crystal, symmetry, functional, calculated band gap [eV]
MgCs2H4, I4/mmm, LDA (VWN), 2.66